First-principles data

We ran DD-r²SCAN on the complex formed by silicon-site tin and a silicon monovacancy (Sn(Si)–V(Si)) in quartz (O2Si) [P3221] (spin magnetic moments of 1 and 0 μB in charge states -1 and -2, respectively, metastable in charge state -2) (remark: the same atoms are lower as another defect; it has rearranged away from the named sites) and found that its transition level ε(-1/-2) measured from the VBM is 5.67 eV and its transition level ε(-1/-2) measured down from the CBM is 4.91 eV.
We ran DD-r²SCAN on silicon-site gold (Au(Si)) in zinc blende Si0.5Ge0.5 (atomically ordered alloy, global-minimum geometry for each charge state q) (remark: the spin is unsure; not checked against measurements) and found that its transition level ε(+1/0) measured from the VBM is 0.22 eV, its ∂(ε(+1/0) − E_VBM)/∂P is 0 meV/GPa and its d[EC − ε(+1/0)]/dP is -16 meV/GPa.
We ran HSE06 on interstitial Zn in Ga7AlAs8 [F-43m] (an ordered alloy) (remark: a lower state may be missing; spin-orbit coupling matters here, and is left out; a charge may not be stable; this method missed its lab check) and found that its transition level ε(+2/+1) measured from the VBM is 1.07 eV, its transition level ε(+2/+1) measured down from the CBM is 0.42 eV, its transition level ε(+1/0) measured from the VBM is 1.10 eV and its transition level ε(+1/0) measured down from the CBM is 0.39 eV.
When indium-site calcium (Ca(In)) in ordered In0.25Al0.75P [P-43m] (alloy with an ordered atomic arrangement) is calculated with HSE06 (remark: not converged with the cell's size; a lower state may be missing; a charge may not be stable; the host's gap may be too narrow; not checked against measurements), the transition level ε(+1/0) measured from the VBM is 0.03 eV and the transition level ε(+1/0) measured down from the CBM is 2.37 eV.